Computed values

[ωB97M-V/SMD//B3LYP-D4 with no outer waters] aqueous [Fe(NH2OH)2(H2O)4]²⁺, octahedral, quintet, ligand bound by 2 O on N, protonated at amine N ×2; ligand, in any protonation state: hydroxylamine: lowest Wiberg bond order from Fe to the ligand's O on N = 0.21, highest Wiberg bond order from Fe to the ligand's O on N = 0.27, lowest Wiberg bond order from Fe to water = 0.12, highest Wiberg bond order from Fe to water = 0.15